DFT results

When monoclinic SrRuPb<sub>2</sub>O<sub>6</sub>(001) in P2<sub>1</sub>/c (16.6 Å thick) is calculated with SevenNet-l3i5 (machine-learned potential), the surface energy γ is 0.5 J m-2. When the (100) facet of tetragonal PdBaGeSi₂ in I4mm (8.8 Å film) is calculated with DFT (PBEsol), the surface energy γ is 0.9 J m-2. We ran PET-MAD-S 1.6 (machine-learned potential) on the (001) surface of Sn3AsTe2 in C2/m (13.1 Å film) and found that its surface energy γ is 0.2 J m-2. When orthorhombic Bi<sub>2</sub>SeO<sub>6</sub>(110) in Ccce (10.7 Å thick) is calculated with DFT (PBEsol), the surface energy γ is 0.3 J m-2. When hexagonal YH<sub>2</sub>Cl(11-20) in P6/mmm (15.2 Å thick) is calculated with r2SCAN meta-GGA, the surface energy γ is 0.6 J m-2. We ran SevenNet-l3i5 (machine-learned potential) on triclinic CsGaCl<sub>3</sub>(010) in P-1 (13.3 Å thick) and found that its surface energy γ is 0.1 J m-2. When tetragonal YPd<sub>2</sub>Sn<sub>2</sub>(100) in P4/nmm (6.6 Å thick) is calculated with r²SCAN+SOC (remark: doubtful: it includes the strain energy of another functional's geometry), the surface energy γ is 1.1 J m-2. When tetragonal Ti<sub>3</sub>Au<sub>4</sub>(100) in I4/mmm (5.0 Å thick) is calculated with DFT (PBEsol) (remark: doubtful: the cell isn't fully relaxed), the surface energy γ is 2.0 J m-2. When tetragonal MoCu<sub>5</sub>(110) in P4/mmm (9.0 Å thick) is calculated with r2SCAN meta-GGA, the surface energy γ is 2.0 J m-2. When the (100) facet of tetragonal SnCuAg₂Se₄ in I4̄ (14.7 Å film) is calculated with DFT (PBEsol), the surface energy γ is 0.5 J m-2. We ran AM05 on the (100) surface of SrLa2Sn2 in P4/mbm (9.0 Å film) and found that its surface energy γ is 1.0 J m-2. We ran HSE06 hybrid DFT on the (001) surface of Ta2Nb9 in C2/m (12.4 Å film) (remark: doubtful: it includes the strain energy of another functional's geometry) and found that its surface energy γ is 2.7 J m-2. We ran DFT (PBEsol) on tetragonal Cs<sub>5</sub>HF<sub>4</sub>(110) in I4/m (13.4 Å thick) and found that its surface energy γ is 0.2 J m-2. When the (110) surface of ScCoPdAl in F-43m (8.7 Å film) is calculated with SevenNet-l3i5 (machine-learned potential), the surface energy γ is 1.3 J m-2. We ran r²SCAN+SOC on cubic Fr<sub>2</sub>NbBr<sub>6</sub>(110) in Fm-3m (11.4 Å thick) and found that its surface energy γ is 0.1 J m-2. We ran DFT (PBEsol) on a rhombohedral InGaAl₃Sb₅(112̄0) slab in #160 (6.6 Å film) and found that its surface energy γ is 0.6 J m-2. We ran r2SCAN meta-GGA on orthorhombic NbW(010) in Amm2 (11.2 Å thick) and found that its surface energy γ is 3.5 J m-2. When the (110) surface of MgRh2In in Fm-3m (4.4 Å film) is calculated with PET-OMAD-S (machine-learned potential), the surface energy γ is 1.6 J m-2. We ran HSE06 hybrid DFT on tetragonal Cs<sub>2</sub>MgCl<sub>4</sub>(100) in I4/mmm (7.6 Å thick) and found that its surface energy γ is 0.2 J m-2. When hexagonal Ti<sub>3</sub>Ir<sub>2</sub>NiGa<sub>3</sub>(10-10) in P-62m (18.4 Å thick) is calculated with HSE06 hybrid DFT (remark: doubtful: it includes the strain energy of another functional's geometry), the surface energy γ is 2.6 J m-2. We ran r2SCAN meta-GGA on tetragonal Hf<sub>4</sub>Ru<sub>3</sub>Ir(100) in I4/mmm (9.1 Å thick) and found that its surface energy γ is 2.2 J m-2. We ran HISS+SOC on monoclinic Zn<sub>3</sub>SeTe<sub>2</sub>(010) in Cc (6.3 Å thick) (remark: doubtful: it includes the strain energy of another functional's geometry) and found that its surface energy γ is 0.4 J m-2. When orthorhombic magnesium orthosilicate(010) in Fddd (7.0 Å thick) is calculated with optB88-vdW (remark: doubtful: it includes the strain energy of another functional's geometry), the surface energy γ is 1.2 J m-2. We ran EAM (force field) on tetragonal MoPt<sub>4</sub>(110) in I4/mmm (5.8 Å thick) and found that its surface energy γ is 2.2 J m-2.